LaIrAsO [P4/nmm] by DFT-r2SCAN => mean Bader basin volume V$_{Bader}$ of La 19.2 Å^3, mean Bader basin volume V$_{Bader}$ of Ir 20.1 Å^3, mean Bader basin volume V$_{Bader}$ of As 20.1 Å^3, mean Bader basin volume V$_{Bader}$ of O 13.2 Å^3